Computed values

Hf2Se in P63/mmc, No. 194 by r²SCAN => density 11.56 g/cm³, ΔE vs. competing phases -43 meV/atom, cohesive energy (E_coh) 6.02 eV per atom, density of states at the Fermi level 0.35 per eV per atom
PbBi2O6 in P-31m by r²SCAN => density 8.30 g/cm³, ΔE vs. competing phases 73 meV/atom, cohesive energy (E_coh) 3.70 eV per atom